Computed values

* YZn3 [Pnma], (001) surface, 9.9 Å film: r2SCAN meta-GGA specific surface energy 1.26 J/m²
* Rb4GaI5(100) slab [#79], 16.9 Å thick film: r2SCAN meta-GGA ionisation energy 5.19 eV
* Ru2PtNiAl4 [#123]: r2SCAN meta-GGA density of states within about 0.2 eV of the Fermi energy 0.252 states/eV per atom
* Ru2RhNi2Al5 [#99]: DFT (PBEsol) heat of formation -0.75 eV atom⁻¹